According to r²SCAN, AgCsO3Ti (space group C2/c, No. 15) has an energy separation between the two highest valence bands of 0.66 eV.